{"compound": "the reaction Al(N(CH3)2)Br2* → Al(N(CH3)2)Br* + Br* on Al-terminated γ-TiAl(110)", "method": "rev-vdW-DF2", "d(Al–Br) at the transition state for the bond being cleaved [Å]": 3.38, "transition-state imaginary-mode wavenumber with immobile slab atoms, sign dropped [cm^-1]": 30, "q_ads(TS), net Bader charge [e]": -1.39, "zero-point energy correction to the forward activation energy [eV]": -0.01}